Within r²SCAN+rVV10, Mg2SrI6 [No. 12] is found to have a monolayer electron affinity of 2.64 eV, a single-layer thickness (outermost atoms, center to center) of 3.63 Å, an interlayer spacing in the crystal of 6.99 Å and a d_min (interlayer, atom to atom) of 4.07 Å.

Within r²SCAN+rVV10, MnAt2 [No. 164] is found to have a monolayer electron affinity of 3.34 eV, a single-layer thickness (outermost atoms, center to center) of 3.46 Å, a relaxation strain of the exfoliated layer of 0.0 %, an interlayer spacing in the crystal of 7.01 Å and a d_min (interlayer, atom to atom) of 4.31 Å.